When Sc5As2 (No. 15) is calculated with r²SCAN, the saturation magnetic polarisation Js is 0.11 T and the degree of spin polarisation at the Fermi energy is 4 %.
When C32H26CuN8O10 (No. 2) is calculated with r2SCAN+rVV10, the nearest-neighbour bond length d(N–H) is 1.03 Å, the nearest-neighbour bond length d(O–H) is 1.07 Å, the nearest-neighbour bond length d(C–H) is 1.08 Å, the nearest-neighbour bond length d(C–O) is 1.23 Å, the nearest-neighbour bond length d(C–N) is 1.32 Å and the first-neighbor distance r(C–C) is 1.37 Å.